First-principles data

Calculations on Zn2GaTaN4 (space group No. 31) (at 600 K) with DFT-r2SCAN yield a third-order force as a percentage of the second-order force for classical thermal displacements of 22, a four-phonon share of heat-carrying phonon scattering in per cent of 11 and a tunnelling contribution as a percentage of thermal conductivity of 2.
Calculations on Ca2CrSbO6 (space group P21/c) (at 300 K) with r2SCAN+U yield a third-order force as a percentage of the second-order force for classical thermal displacements of 15, a four-phonon share of heat-carrying phonon scattering in per cent of 8 and a tunnelling contribution as a percentage of thermal conductivity of 6.